With r²SCAN, we obtain for Ni14CrSi (Pmmm) (remark: the magnetic order is undecided) a largest atomic magnetic moment of 2.57 μB, a volume magnetization μ0M of 0.78 T, a modulus of the electron spin polarization P(EF) of 36 % and a ferromagnetic stabilization energy relative to the lowest competing magnetic order of 4 meV per magnetic atom.
Calculations on Ni20KN4 (P4/mmm) with r²SCAN (remark: the magnetic order is undecided) yield a largest atomic magnetic moment of 0.84 μB, a volume magnetization μ0M of 0.32 T, a modulus of the electron spin polarization P(EF) of 66 % and a ferromagnetic stabilization energy relative to the lowest competing magnetic order of 0.0 meV per magnetic atom.
With r²SCAN, we obtain for FeSb3 skutterudite a largest atomic magnetic moment of 1.70 μB, a volume magnetization μ0M of 0.00 T, a modulus of the electron spin polarization P(EF) of 0.00 % and a ferromagnetic stabilization energy relative to the lowest competing magnetic order of -42 meV per magnetic atom.
Calculations on La2WMoO6 (P21/c) with r²SCAN+U yield a largest atomic magnetic moment of 1.65 μB, a volume magnetization μ0M of 0.00 T and a ferromagnetic stabilization energy relative to the lowest competing magnetic order of -109 meV per magnetic atom.
Calculations on FeHf26 (I23) with r²SCAN (remark: the magnetic order is undecided) yield a largest atomic magnetic moment of 0.06 μB, a volume magnetization μ0M of 0.00 T, a modulus of the electron spin polarization P(EF) of 0.00 % and a ferromagnetic stabilization energy relative to the lowest competing magnetic order of 0.0 meV per magnetic atom.
With r²SCAN, we obtain for KGdC2O6 (C2/c) (remark: the magnetic order is undecided) a largest atomic magnetic moment of 6.88 μB, a volume magnetization μ0M of 0.00 T and a ferromagnetic stabilization energy relative to the lowest competing magnetic order of 0.0 meV per magnetic atom.
With r²SCAN+U+rVV10, we obtain for W8CuCa7O32 (P-4) (remark: the magnetic order is undecided) a largest atomic magnetic moment of 0.73 μB, a volume magnetization μ0M of 0.02 T and a ferromagnetic stabilization energy relative to the lowest competing magnetic order of 0.0 meV per magnetic atom.
With r²SCAN, we obtain for KU2Pt4 (Immm) a largest atomic magnetic moment of 2.07 μB, a volume magnetization μ0M of 0.00 T, a modulus of the electron spin polarization P(EF) of 0.00 % and a ferromagnetic stabilization energy relative to the lowest competing magnetic order of -48 meV per magnetic atom.
Calculations on Al16Gd12Si3O48 (R3) with r²SCAN (remark: the magnetic order is undecided) yield a largest atomic magnetic moment of 6.87 μB, a volume magnetization μ0M of 0.18 T and a ferromagnetic stabilization energy relative to the lowest competing magnetic order of -1 meV per magnetic atom.
Calculations on LaC (I4/mmm) with r²SCAN+rVV10 yield a largest atomic magnetic moment of 0.64 μB, a volume magnetization μ0M of 0.27 T, a modulus of the electron spin polarization P(EF) of 57 % and a ferromagnetic stabilization energy relative to the lowest competing magnetic order of 5.1 meV per magnetic atom.
Calculations on Ce3SiN4 (I4/mcm) with r²SCAN (remark: the magnetic order is undecided) yield a largest atomic magnetic moment of 0.91 μB, a volume magnetization μ0M of 0.22 T, a modulus of the electron spin polarization P(EF) of 80 % and a ferromagnetic stabilization energy relative to the lowest competing magnetic order of 0.0 meV per magnetic atom.
With r²SCAN+U, we obtain for CdMnO2 (R-3m) a largest atomic magnetic moment of 4.28 μB, a volume magnetization μ0M of 0.00 T and a ferromagnetic stabilization energy relative to the lowest competing magnetic order of -18 meV per magnetic atom.
With r²SCAN, we obtain for Sc7Ge4 (C2/m) a largest atomic magnetic moment of 0.22 μB, a volume magnetization μ0M of 0.00 T, a modulus of the electron spin polarization P(EF) of 0.00 % and a ferromagnetic stabilization energy relative to the lowest competing magnetic order of -10 meV per magnetic atom.
With r²SCAN+U, we obtain for Ni8CrGe7Te8O48 (C2) (remark: the magnetic order is undecided) a largest atomic magnetic moment of 1.75 μB and a ferromagnetic stabilization energy relative to the lowest competing magnetic order of -7 meV per magnetic atom.
With r²SCAN+rVV10, we obtain for LiGdAg8Cd2Ge4Te8Se8 (C2) (remark: the magnetic order is undecided) a largest atomic magnetic moment of 7.01 μB, a volume magnetization μ0M of 0.09 T and a ferromagnetic stabilization energy relative to the lowest competing magnetic order of -3 meV per magnetic atom.
With r²SCAN, we obtain for Sc2C (R-3m) (remark: the magnetic order is undecided) a largest atomic magnetic moment of 0.02 μB, a volume magnetization μ0M of 0.04 T and a modulus of the electron spin polarization P(EF) of 37 %.
Calculations on SnCr7Al7TlSb8O48 (C2) with r²SCAN+U (remark: the magnetic order is undecided) yield a largest atomic magnetic moment of 1.79 μB, a volume magnetization μ0M of 0.22 T and a ferromagnetic stabilization energy relative to the lowest competing magnetic order of 0.0 meV per magnetic atom.
Calculations on SnNi2Sc5 (I4/mcm) with r²SCAN (remark: the magnetic order is undecided) yield a largest atomic magnetic moment of 0.09 μB, a volume magnetization μ0M of 0.02 T and a modulus of the electron spin polarization P(EF) of 19 %.
Calculations on Fe3Co5Ca4Sr4O24 (P1) with r²SCAN yield a largest atomic magnetic moment of 2.88 μB, a volume magnetization μ0M of 0.68 T, a modulus of the electron spin polarization P(EF) of 85 % and a ferromagnetic stabilization energy relative to the lowest competing magnetic order of 11 meV per magnetic atom.
With r²SCAN+rVV10, we obtain for LaTh3C4 (Cm) (remark: the magnetic order is undecided) a largest atomic magnetic moment of 0.09 μB, a volume magnetization μ0M of 0.05 T and a modulus of the electron spin polarization P(EF) of 26 %.
Calculations on TaMnO2N (Cc) with r²SCAN+rVV10 yield a largest atomic magnetic moment of 4.00 μB, a volume magnetization μ0M of 0.00 T and a ferromagnetic stabilization energy relative to the lowest competing magnetic order of -65 meV per magnetic atom.
With r²SCAN+U+rVV10, we obtain for Fe5O6 (P1) a largest atomic magnetic moment of 3.85 μB, a volume magnetization μ0M of 0.00 T and a ferromagnetic stabilization energy relative to the lowest competing magnetic order of -114 meV per magnetic atom.
With r²SCAN, we obtain for SnRuCoMn (F-43m) a largest atomic magnetic moment of 3.70 μB, a volume magnetization μ0M of 0.00 T, a modulus of the electron spin polarization P(EF) of 0.00 % and a ferromagnetic stabilization energy relative to the lowest competing magnetic order of -43 meV per magnetic atom.
Calculations on La5Si4 (P6/mmm) with r²SCAN yield a largest atomic magnetic moment of 0.12 μB, a volume magnetization μ0M of 0.04 T and a modulus of the electron spin polarization P(EF) of 8 %.
Calculations on Mn2LuSiN (Cmcm) with r²SCAN yield a largest atomic magnetic moment of 2.50 μB, a volume magnetization μ0M of 0.00 T, a modulus of the electron spin polarization P(EF) of 0.00 % and a ferromagnetic stabilization energy relative to the lowest competing magnetic order of -142 meV per magnetic atom.
Calculations on MnKAs4 (C2) with r²SCAN yield a largest atomic magnetic moment of 3.84 μB, a volume magnetization μ0M of 0.00 T and a ferromagnetic stabilization energy relative to the lowest competing magnetic order of -67 meV per magnetic atom.
With r²SCAN+rVV10, we obtain for Zn8Cd7GdGeTe7Se8 (R3m) (remark: the magnetic order is undecided) a largest atomic magnetic moment of 7.14 μB, a volume magnetization μ0M of 0.10 T and a ferromagnetic stabilization energy relative to the lowest competing magnetic order of -1 meV per magnetic atom.
Calculations on B2 BeCo with r²SCAN (remark: the magnetic order is undecided) yield a largest atomic magnetic moment of 0.51 μB, a volume magnetization μ0M of 0.31 T, a modulus of the electron spin polarization P(EF) of 64 % and a ferromagnetic stabilization energy relative to the lowest competing magnetic order of 3 meV per magnetic atom.
With r²SCAN+U, we obtain for Lu6CoV5O24 (F222) a largest atomic magnetic moment of 2.39 μB, a volume magnetization μ0M of 0.10 T and a ferromagnetic stabilization energy relative to the lowest competing magnetic order of 5 meV per magnetic atom.
Calculations on Nb3Sc6C8 (P-1) with r²SCAN yield a largest atomic magnetic moment of 0.04 μB, a volume magnetization μ0M of 0.05 T and a modulus of the electron spin polarization P(EF) of 45 %.
Calculations on V5S9 (Pnma) with r²SCAN yield a largest atomic magnetic moment of 1.81 μB, a volume magnetization μ0M of 0.31 T, a modulus of the electron spin polarization P(EF) of 94 % and a ferromagnetic stabilization energy relative to the lowest competing magnetic order of 9 meV per magnetic atom.
With r²SCAN, we obtain for Ru7Co (P-6m2) a largest atomic magnetic moment of 1.44 μB, a volume magnetization μ0M of 0.00 T, a modulus of the electron spin polarization P(EF) of 0.00 % and a ferromagnetic stabilization energy relative to the lowest competing magnetic order of -39 meV per magnetic atom.